initially unpassivated rhodium (100) surface with nitrogen adsorbed to an areal density of 10.5 atoms/nm², 1.15 nm² supercell by r2SCAN+rVV10 (remark: a rebuilt layer, which a real surface needn't reach; its electronic state is in doubt; r2SCAN+rVV10's magnetism here may be an artefact) → mean net atomic charge (Bader) before modification, surface Rh that gains 2 added N neighbors -0.04 e, mean Bader charge of surface Rh bonded to 2 added N, after modification 0.44 e, mean Rh–Rh back-bond length before modification, for back bonds that stay intact, surface Rh bonded to 2 of the added N 2.653 angstrom, mean bond distance from surface Rh carrying 2 added N to its back-bonded Rh neighbours, intact bonds, after modification 2.815 angstrom
the aqueous cleavage of the Si-Si bond of SiF3-SiH3 (a cluster model of silicon) by water (helped by NH3), 3 further explicit waters, etchant at 1 mol/L, associative path by ωB97M-V/C-PCM//B3LYP-D4 (remark: this method missed its lab check; the change with temperature is unreliable) → lg(k/s⁻¹) per bond from Eyring theory at 80 °C and c(etchant) = 1 mol/L 2.0